{"compound": "C9H8BrIOSe", "space_group": "P21", "method": "HSE06", "calculated lowest direct bandgap [eV]": 3.49, "calculated SOC-corrected band gap [eV]": 3.46, "calculated minimum vertical band gap in the presence of SOC [eV]": 3.49}
{"compound": "Ca2ZrVO6", "space_group": "P21/c", "method": "HSE06", "calculated lowest direct bandgap [eV]": 2.57}
{"compound": "Fr2NaScBr6", "space_group": "Fm-3m", "method": "r2SCAN+rVV10", "calculated lowest direct bandgap [eV]": 3.57, "calculated SOC-corrected band gap [eV]": 3.46, "calculated minimum vertical band gap in the presence of SOC [eV]": 3.48}
{"compound": "CsTl2WCl8", "space_group": "P2/m", "method": "r2SCAN+U+rVV10", "calculated lowest direct bandgap [eV]": 0.84, "calculated SOC-corrected band gap [eV]": 0.86}